Simulation summary

1. BaAgAs (P63/mmc), (11-20) surface, 9.1 Å film: PBEsol ionization potential 3.4 eV
2. Sn2TiS3Se3, freestanding sheet: HSE06 (remark: doubtful: the step to a band edge, which was taken from another method's bands, may not hold here) ionization potential 6.2 eV
3. Al5P3As2(100) surface (Imm2), 7.9 Å thick layer: RPBE ionization potential 5.5 eV
4. KNaI2 (R-3m), (11-20) surface, 4.7 Å film: r2SCAN ionization potential 5.9 eV
5. Cd3SSe2(100) surface (Imm2), 4.3 Å thick layer: HSE06@PBE ionization potential 6.4 eV
6. antifluorite K2S(111) surface, 12.9 Å thick layer: HSEsol ionization potential 3.9 eV
7. GaTlTe2(101) surface (I4/mcm), 5.3 Å thick layer: PBEsol ionization potential 4.9 eV
8. MoWTe4 (Pmma), freestanding sheet, layer count 1: PBEsol ionization potential 4.8 eV
9. cubic BN(110) surface, 9.0 Å thick layer: r2SCAN ionization potential 6.9 eV
10. Pt2Sn2S4Te3Se, freestanding sheet: HSEsol (remark: doubtful: the step to a band edge, which was taken from another method's bands, may not hold here) ionization potential 5.0 eV
11. InAlN2 (P3m1), (11-20) surface, 8.3 Å film: PBE ionization potential 5.3 eV
12. ZrHfO4(110) surface (I4_1/a), 3.6 Å thick layer: PBE ionization potential 6.2 eV